Simulation summary

Within r²SCAN, trigonal carborundum (SiC) (P3m1) (uniaxial strain ∥ [11-20]: -3%) is found to have an energy relative to the unstrained structure of 15.32 meV per atom and a uniaxial stress σ (positive in tension) of -16.17 GPa. orthorhombic Sc2GaN3 (Immm) (-1.2% (001) biaxial strain) was studied in SG4, where its energy relative to the unstrained structure equals 4.792 meV per atom and its mean in-plane stress σ∥ (positive = tensile) equals -5.865 GPa. Within r2SCAN+D4, tetragonal ordered Al0.5In0.5O (I4mm) (uniaxial strain ∥ [110]: +2%) is found to have an energy relative to the unstrained structure of 4.923 meV per atom and a uniaxial stress σ (positive in tension) of 5.356 GPa. Within HISS, orthorhombic MnNi5 (Cmmm) ([100], [010] shear strain component = +2.25%) (remark: doubtful) is found to have an energy relative to the unstrained structure of -28.50 meV per atom and a shear stress σs of -0.570 GPa. Within B1WC, elemental silicon-III (-2.4% equibiaxial strain in (001), other strain components zero) is found to have an energy relative to the unstrained structure of 17.32 meV per atom and a mean in-plane stress σ∥ (positive = tensile) of -6.590 GPa. Within r2SCAN+rVV10+SOC, trigonal ordered Cd0.75Hg0.25S0.5Te0.5 (P3m1) (uniaxial strain ∥ [0001]: +1%) is found to have an energy relative to the unstrained structure of 0.542 meV per atom and a uniaxial stress σ (positive in tension) of 0.593 GPa. β-trisilicon tetranitride (uniaxial strain ∥ [0001]: +2%) was studied in GFN1-xTB (tight binding), where its energy relative to the unstrained structure equals 4.437 meV per atom and its uniaxial stress σ (positive in tension) equals 6.226 GPa. Within optB88-vdW, hexagonal barium nickel trioxide (BaNiO3) (P63mc) (uniaxial strain ∥ [11-20]: +1.5%) (remark: doubtful) is found to have an energy relative to the unstrained structure of 1.353 meV per atom and a uniaxial stress σ (positive in tension) of 2.147 GPa. monoclinic KTlCu4Nb2S8 (Pm) (-2% (100) biaxial strain) was studied in MACE-MPA-0 (machine-learned potential), where its energy relative to the unstrained structure equals 2.885 meV per atom and its mean in-plane stress σ∥ (positive = tensile) equals -0.977 GPa. Within MACE-MPA-0 (machine-learned potential), rhombohedral ordered PbS0.4Se0.4Te0.2 (R3m) (uniaxial strain ∥ [0001]: -1%) is found to have an energy relative to the unstrained structure of 0.353 meV per atom and a uniaxial stress σ (positive in tension) of -0.373 GPa. Within PET-OMAD-S (machine-learned potential), orthorhombic TaRh2 (Cmmm) (+1.6% (001) biaxial strain) is found to have an energy relative to the unstrained structure of 8.504 meV per atom and a mean in-plane stress σ∥ (positive = tensile) of 5.574 GPa. ScInS2 (R3m) (-1.2% biaxial strain in the (0001) plane) was studied in r²SCAN, where its energy relative to the unstrained structure equals 2.570 meV per atom and its mean in-plane stress σ∥ (positive = tensile) equals -1.375 GPa. Within PBEsol, CdMgSTe (Pmm2) (-2.25% biaxial strain in the (100) plane) (remark: doubtful: it relaxed to a cell whose proportions differ from the given one's by over 8%) is found to have an energy relative to the unstrained structure of 6.580 meV per atom and a mean in-plane stress σ∥ (positive = tensile) of -1.631 GPa. monoclinic BaSrBi2S5 (Cm) ([100], [010] shear strain component = +1.2%) was studied in r²SCAN, where its energy relative to the unstrained structure equals 0.328 meV per atom and its shear stress σs equals 0.297 GPa. rhombohedral strontium zincate (SrZnO2) (R-3m) (+2.4% (0001) biaxial strain) was studied in PBEsol+D3(BJ), where its energy relative to the unstrained structure equals 5.563 meV per atom and its mean in-plane stress σ∥ (positive = tensile) equals 2.128 GPa. monoclinic ordered Mg0.5Zn0.25Cd0.25Se (Cm) (+3% equibiaxial strain in (010), other strain components zero) was studied in r²SCAN, where its energy relative to the unstrained structure equals 16.94 meV per atom and its mean in-plane stress σ∥ (positive = tensile) equals 3.276 GPa. Within r2SCAN+D3(BJ), rhombohedral AcKSe2 (R-3m) (-2% (0001) biaxial strain) is found to have an energy relative to the unstrained structure of 6.401 meV per atom and a mean in-plane stress σ∥ (positive = tensile) of -1.538 GPa. Within TM, hexagonal NaBC (P63/mmc) (+1.5% (0001) biaxial strain) is found to have an energy relative to the unstrained structure of 6.983 meV per atom and a mean in-plane stress σ∥ (positive = tensile) of 7.771 GPa. tetragonal MgBi2O6 (P42/mnm) (-1% (001) biaxial strain) was studied in AM05, where its energy relative to the unstrained structure equals 1.908 meV per atom and its mean in-plane stress σ∥ (positive = tensile) equals -2.088 GPa. Within PET-OMAD-S (machine-learned potential), triclinic ordered In1.25Ga0.25Al0.5O3 (P1) (+1% (100) biaxial strain) is found to have an energy relative to the unstrained structure of 1.697 meV per atom and a mean in-plane stress σ∥ (positive = tensile) of 2.335 GPa. Within PBEsol, orthorhombic scandium sesquiselenide (Sc2Se3) (Immm) (uniaxial strain ∥ [010]: -0.5%) is found to have an energy relative to the unstrained structure of 0.326 meV per atom and a uniaxial stress σ (positive in tension) of -0.785 GPa. trigonal ordered Rb0.5K1.5NaAs (P3m1) (uniaxial strain ∥ [11-20]: -3%) was studied in r²SCAN, where its energy relative to the unstrained structure equals 3.039 meV per atom and its uniaxial stress σ (positive in tension) equals -0.993 GPa. hexagonal AgF2H (P63/mmc) ([1-100], [0001] shear strain component = +1.5%) was studied in r2SCAN+D3(BJ), where its energy relative to the unstrained structure equals 0.010 meV per atom and its shear stress σs equals 0.018 GPa. tetragonal ordered Mg0.5Cd0.25Zn0.25O (P-4m2) (+3% equibiaxial strain in (001), other strain components zero) was studied in r²SCAN, where its energy relative to the unstrained structure equals 17.33 meV per atom and its mean in-plane stress σ∥ (positive = tensile) equals 7.032 GPa. Within MACE-MPA-0 (machine-learned potential), cubic TiMnRhGe (F-43m) (+1.6% equibiaxial strain in (001), other strain components zero) is found to have an energy relative to the unstrained structure of 7.583 meV per atom and a mean in-plane stress σ∥ (positive = tensile) of 5.239 GPa. Within PBEsol, trigonal NaInSe2 (P-3m1) (-2% (0001) biaxial strain) is found to have an energy relative to the unstrained structure of 6.756 meV per atom and a mean in-plane stress σ∥ (positive = tensile) of -2.337 GPa. Within PBEsol, monoclinic ordered Hg0.5Zn0.5Se0.75Te0.25 (Cm) (+1.2% (001) biaxial strain) is found to have an energy relative to the unstrained structure of 1.594 meV per atom and a mean in-plane stress σ∥ (positive = tensile) of 0.786 GPa. Within r²SCAN, tetragonal ordered ZnSe0.5Te0.5 (P-4m2) (uniaxial strain ∥ [001]: +0.5%) is found to have an energy relative to the unstrained structure of 0.104 meV per atom and a uniaxial stress σ (positive in tension) of 0.233 GPa. tetragonal silicon(IV) sulfide (I-42d) (uniaxial strain ∥ [110]: +2.25%) was studied in PET-OMat-S (machine-learned potential), where its energy relative to the unstrained structure equals 0.948 meV per atom and its uniaxial stress σ (positive in tension) equals 0.569 GPa. Within MACE-MPA-0 (machine-learned potential), tetragonal Co2HfSi2 (I4/mmm) ([100], [001] shear strain component = +2.4%) is found to have an energy relative to the unstrained structure of 2.542 meV per atom and a shear stress σs of 2.509 GPa. Within LDA, ScSb2Se2S2Br (C2/m) (+2% uniaxial strain along [010]) is found to have an energy relative to the unstrained structure of 2.276 meV per atom and a uniaxial stress σ (positive in tension) of 1.572 GPa. Within PET-OMAD-S (machine-learned potential), tetragonal ordered Mg0.5Cd0.25Zn0.25Te (P-4m2) (+2% (110) biaxial strain) is found to have an energy relative to the unstrained structure of 3.148 meV per atom and a mean in-plane stress σ∥ (positive = tensile) of 0.782 GPa.